Crystal; System; Theory; Remark; Solution energy at the lowest site (from the free gas, negative if bound, median over 5 cells) [eV]
densified vitreous SiO2; one CO2 molecule; PBE0-D3(BJ) on r2SCAN+rVV10 geometries; "not checked against measurements; the glass is a bond-switching model"; -0.08